Simulation summary

Q: What does ωB97X-D3(BJ) give for the gas-phase activation of H2S by Rh(Me-amd)(CO)2 to give the oxidative addition product RhH(Me-amd)(SH)(CO)2 (Me-amd: N,N'-dimethylacetamidinate) (remark: a species has a lower, rearranged form)?
A: The interatomic distance of the former S–H bond in the product is 2.80 Å, the Mayer bond order (MBO) of the cleaved S–H bond in the product is 0.03, the length of the newly formed Rh–S bond in the product is 2.35 Å, the Mayer bond order between the newly bonded Rh and S atoms in the product is 0.94, the length of the newly formed Rh–H bond in the product is 1.56 Å and the Mayer bond order between the newly bonded Rh and H atoms in the product is 0.87.